Q: What does rev-vdW-DF2 give for an ordered monolayer of the phosphonic acid C2H7O3P (R-PO(OH)2 → RPO3H* + ½ H2, R = ethyl) on bare Cu(111) surface (3.64 molecules per nm², 1 per cell) (remark: not checked against measurements)?
A: The energy change per molecule on reaction of the gas with the uncoated surface (negative if energy is released) is -1.41 eV, the SAM formation energy per area vs the unfunctionalized surface and gas-phase precursor (favorable when negative) is -5.1 eV/nm² and the surface work function prior to functionalisation is 5.07 eV.

Task: estimate the r2SCAN+rVV10 on rev-vdW-DF2 geometries result for an ordered monolayer of the phosphonic acid C11H26NO3P (R-PO(OH)2 → RPO3H* + H*, R = 11-aminoundecyl, H* on a surface anion) on pristine m-HfO$_2$($\bar{1}$11) (2.29 molecules per nm², 1 per cell) (remark: not checked against measurements; protons moved, so the layer isn't quite the equation's product).
Answer: energy change per molecule on reaction of the gas with the uncoated surface (negative if energy is released) -4.84 eV

Q: What does r2SCAN+rVV10 on rev-vdW-DF2 geometries give for an ordered monolayer of the alkyne C12H5F17 (R-C≡CH → RCC* + ½ H2, R = 1H,1H,2H,2H-perfluorodecyl) on bare Mo(110) (2.38 molecules per nm², 1 per cell) (remark: not checked against measurements)?
A: The energy change per molecule on reaction of the gas with the uncoated surface (negative if energy is released) is -4.55 eV and the surface work function prior to functionalisation is 4.76 eV.

Q: What does optB88-vdW on rev-vdW-DF2 geometries give for an ordered monolayer of the carboxylic acid C7H6O2 (R-COOH → RCOO* + ½ H2, R = phenyl) on bare W(110) surface (4.72 molecules per nm², 2 per cell) (remark: not checked against measurements)?
A: The energy change per molecule on reaction of the gas with the uncoated surface (negative if energy is released) is -2.75 eV.

Q: What does r2SCAN+rVV10 on rev-vdW-DF2 geometries give for an ordered monolayer of the alcohol C4H10O (R-OH → RO* + H*, R = butyl, H* on a surface anion) on bare α-Al2O3(0001) (2.56 molecules per nm², 1 per cell) (remark: not checked against measurements)?
A: The energy change per molecule on reaction of the gas with the uncoated surface (negative if energy is released) is -2.31 eV.

Q: What does rev-vdW-DF2 give for an ordered monolayer of the thiol C11H22S (R-SH → RS* + H*, R = undec-10-enyl, H* on a surface anion) on unfunctionalized Cu$_2$O(111) (3.23 molecules per nm², 1 per cell) (remark: not checked against measurements; a non-stoichiometric surface may be more stable; includes a rearrangement of the surface)?
A: The energy change per molecule on reaction of the gas with the uncoated surface (negative if energy is released) is -2.47 eV and the SAM formation energy per area vs the unfunctionalized surface and gas-phase precursor (favorable when negative) is -8.0 eV/nm².

Task: estimate the optB88-vdW on rev-vdW-DF2 geometries result for an ordered monolayer of the phosphonic acid C4H11O3P (R-PO(OH)2 → RPO3H* + H*, R = butyl, H* on a surface anion) on clean TiO$_2$ anatase (101) (2.58 molecules per nm², 1 per cell) (remark: not checked against measurements).
Answer: energy change per molecule on reaction of the gas with the uncoated surface (negative if energy is released) -2.81 eV